Simulation summary

formula	space group	method	result
V₂CrRh	No. 123	r2SCAN with spin–orbit coupling	magnetocrystalline anisotropy constant 0.036 MJ/m³; MCA energy 0.0041 meV per magnetic atom
Ta5Cr	C2/m	r2SCAN with spin–orbit coupling	magnetocrystalline anisotropy constant 0.23 MJ/m³; MCA energy 0.15 meV per magnetic atom
V₅NiRh₄	No. 47	r2SCAN with spin–orbit coupling	magnetocrystalline anisotropy constant 0.034 MJ/m³; MCA energy 0.0093 meV per magnetic atom
Mn₂Pt₃Zn	No. 123	r2SCAN with spin–orbit coupling	magnetocrystalline anisotropy constant 0.67 MJ/m³; MCA energy 0.18 meV per magnetic atom
Fe₄Rh₃Pt	No. 51	r2SCAN with spin–orbit coupling	magnetocrystalline anisotropy constant 0.55 MJ/m³; MCA energy 0.094 meV per magnetic atom; magnetocrystalline anisotropy field μ₀H_A 0.78 T; magnetic hardness parameter κ 0.46; theoretical maximum energy product 629 kJ/m³
titanite-type MnSi₂O₅	-	r2SCAN with spin–orbit coupling	magnetocrystalline anisotropy constant 0.046 MJ/m³; MCA energy 0.022 meV per magnetic atom
Ca₂NiIr	No. 160	r2SCAN with spin–orbit coupling	magnetocrystalline anisotropy constant -1.47 MJ/m³; MCA energy -0.48 meV per magnetic atom
Nb2MnGa3	R-3m	r2SCAN with spin–orbit coupling	magnetocrystalline anisotropy constant 0.26 MJ/m³; MCA energy 0.15 meV per magnetic atom
NaMn(SO₄)₂	No. 12	r2SCAN with spin–orbit coupling	magnetocrystalline anisotropy constant 0.058 MJ/m³; MCA energy 0.053 meV per magnetic atom
K₃GdAs₂S₈	No. 15	r2SCAN with spin–orbit coupling	magnetocrystalline anisotropy constant 0.089 MJ/m³; MCA energy 0.21 meV per magnetic atom
CrVS₃	No. 11	r2SCAN with spin–orbit coupling	magnetocrystalline anisotropy constant 0.011 MJ/m³; MCA energy 0.0031 meV per magnetic atom
MnFeIr₄Ga₂	No. 123	r2SCAN with spin–orbit coupling	magnetocrystalline anisotropy constant 0.45 MJ/m³; MCA energy 0.15 meV per magnetic atom; magnetocrystalline anisotropy field μ₀H_A 1.2 T
Nb₅VSn₂	No. 115	r2SCAN with spin–orbit coupling	magnetocrystalline anisotropy constant -0.32 MJ/m³; MCA energy -0.29 meV per magnetic atom
Mg₂Co₁₂P₇	No. 174	r2SCAN with spin–orbit coupling	magnetocrystalline anisotropy constant 0.17 MJ/m³; MCA energy 0.085 meV per magnetic atom; magnetocrystalline anisotropy field μ₀H_A 2.2 T; magnetic hardness parameter κ 2.31; theoretical maximum energy product 8 kJ/m³
Sc₆MnSb₂	No. 189	r2SCAN with spin–orbit coupling	magnetocrystalline anisotropy constant 0.0009 MJ/m³; MCA energy 0.0012 meV per magnetic atom
MnRh₃	No. 65	r2SCAN with spin–orbit coupling	magnetocrystalline anisotropy constant 0.081 MJ/m³; MCA energy 0.028 meV per magnetic atom
Mn₆Ga₂C	No. 123	r2SCAN with spin–orbit coupling	magnetocrystalline anisotropy constant -1.40 MJ/m³; MCA energy -0.17 meV per magnetic atom
Sr2Mn2CuAs2O2	I-4m2	r2SCAN with spin–orbit coupling	magnetocrystalline anisotropy constant -0.18 MJ/m³
MnAg₂Au₈	No. 12	r2SCAN with spin–orbit coupling	magnetocrystalline anisotropy constant 0.0030 MJ/m³; MCA energy 0.0036 meV per magnetic atom
Ni₂MnGe	No. 123	r2SCAN with spin–orbit coupling	magnetocrystalline anisotropy constant 0.18 MJ/m³; MCA energy 0.021 meV per magnetic atom
Y₂MnGe₂	No. 12	r2SCAN with spin–orbit coupling	magnetocrystalline anisotropy constant 0.0033 MJ/m³; MCA energy 0.0022 meV per magnetic atom
Hf₅Co₄In	No. 123	r2SCAN with spin–orbit coupling	magnetocrystalline anisotropy constant 0.61 MJ/m³; MCA energy 0.16 meV per magnetic atom
LaZr₂Fe₉	No. 166	r2SCAN with spin–orbit coupling	magnetocrystalline anisotropy constant 0.35 MJ/m³; MCA energy 0.045 meV per magnetic atom
Cr₅B₂P	No. 140	r2SCAN with spin–orbit coupling	magnetocrystalline anisotropy constant -0.10 MJ/m³; MCA energy -0.010 meV per magnetic atom
Sc₃Co	No. 63	r2SCAN with spin–orbit coupling	magnetocrystalline anisotropy constant 0.049 MJ/m³; MCA energy 0.025 meV per magnetic atom
Na₄AgVCl₈	No. 65	r2SCAN with spin–orbit coupling	magnetocrystalline anisotropy constant 0.0072 MJ/m³; MCA energy 0.015 meV per magnetic atom
Y2MnNi3As4	P-4m2	r2SCAN with spin–orbit coupling	magnetocrystalline anisotropy constant -0.079 MJ/m³; MCA energy -0.082 meV per magnetic atom
CrIrF₆	No. 148	r2SCAN with spin–orbit coupling	magnetocrystalline anisotropy constant 0.40 MJ/m³; MCA energy 0.24 meV per magnetic atom; magnetocrystalline anisotropy field μ₀H_A 2.7 T; magnetic hardness parameter κ 1.92; theoretical maximum energy product 27 kJ/m³
MnGe	No. 191	r2SCAN with spin–orbit coupling	magnetocrystalline anisotropy constant 0.49 MJ/m³; MCA energy 0.092 meV per magnetic atom; magnetocrystalline anisotropy field μ₀H_A 1.4 T; magnetic hardness parameter κ 0.92; theoretical maximum energy product 144 kJ/m³
CrTa₃S₆	No. 182	r2SCAN with spin–orbit coupling	magnetocrystalline anisotropy constant -0.59 MJ/m³; MCA energy -0.65 meV per magnetic atom
FePt₉Sn₂	No. 123	r2SCAN with spin–orbit coupling	magnetocrystalline anisotropy constant 0.24 MJ/m³; MCA energy 0.29 meV per magnetic atom
HfTa3Mn8	P3m1	r2SCAN with spin–orbit coupling	magnetocrystalline anisotropy constant 1.15 MJ/m³; MCA energy 0.16 meV per magnetic atom; magnetocrystalline anisotropy field μ₀H_A 8.2 T; magnetic hardness parameter κ 3.42; theoretical maximum energy product 25 kJ/m³